First-principles data

F on O's site in amorphous InGaZnO4 of low density (5.53 g/cm³), at an O site originally bonded to Ga at 1.83 Å, Zn at 1.98 Å, In at 2.16 Å, Zn at 2.49 Å; hybrid DFT (HSE06) (remark: a learned potential made the glass; not checked against measurements; one site in one model); O-vacancy filling reaction energy vs. ½F₂ (q_empty = 0, q_filled = +1, EF at CBM, favorable below zero): -4.36 eV; O-vacancy filling reaction energy vs. ½F₂ (q_empty = +2, q_filled = +1, EF at CBM, favorable below zero): -5.33 eV